{"compound": "Ta2NiPtSi2", "space_group": "P-4m2", "method": "DFT-PBEsol", "remark": "doubtful: the cell and its end members may not have kept one structure", "energy of mixing from TaPtSi and TaNiSi in the F-43m structure [meV/atom]": -9.766}
{"compound": "Ta4NiPt3Si4", "space_group": "P-43m", "method": "DFT-r2SCAN", "remark": "doubtful: the cell and its end members may not have kept one structure", "energy of mixing from TaPtSi and TaNiSi in the F-43m structure [meV/atom]": -27.66}